## Nd2CuTe4 [P21]
DFT (r2SCAN) results
density: 6.88 g/cm³
energy above competing phases: 31 meV/atom
states at Fermi level: 0.07 per eV per atom

## MgCr2 [Fd-3m], no spin
DFT (r2SCAN) results
density: 5.09 g/cm³
cohesive energy: 2.21 eV/atom
states at Fermi level: 1.368 per eV per atom

## Li2MgAl5 [I4/mmm]
DFT (r2SCAN) results
density: 2.14 g/cm³
energy above competing phases: 45 meV/atom
cohesive energy: 2.91 eV/atom
states at Fermi level: 0.32 per eV per atom

## GeN2Sr [P2_1/c]
r2SCAN+rVV10 results
density: 5.20 g/cm³
energy above competing phases: 40 meV/atom
cohesive energy: 4.67 eV/atom

## Cs2Mo4O13 [P-1]
r2SCAN+rVV10 results
density: 4.55 g/cm³
energy above competing phases: 2 meV/atom
cohesive energy: 5.51 eV/atom

## Te5Y2 [Cmcm]
DFT (PBEsol) results
density: 6.76 g/cm³
energy above competing phases: -4 meV/atom
states at Fermi level: 0.18 per eV per atom

## Bi3O36PtTa12 [P1]
DFT (r2SCAN) results
density: 8.78 g/cm³
energy above competing phases: 56 meV/atom
cohesive energy: 6.74 eV/atom

## AlO24Pb7Ti8 [Cm]
B3LYP results
density: 6.38 g/cm³
energy above competing phases: 69 meV/atom

## Ti(CO3)2 [P-3]
r2SCAN+rVV10 results
density: 2.97 g/cm³
energy above competing phases: 42 meV/atom
cohesive energy: 6.17 eV/atom

## Al4Mn4Sc3 [Immm]
DFT (r2SCAN) results
density: 3.85 g/cm³
energy above competing phases: 158 meV/atom
cohesive energy: 3.82 eV/atom
states at Fermi level: 0.68 per eV per atom

## Fe5Ge3Mn [P-31m]
DFT (r2SCAN) results
density: 8.10 g/cm³
energy above competing phases: 106 meV/atom
cohesive energy: 4.23 eV/atom
states at Fermi level: 0.60 per eV per atom

## MnBO3 [C2/c]
DFT (r2SCAN) results
density: 4.18 g/cm³
energy above competing phases: 11 meV/atom
cohesive energy: 5.91 eV/atom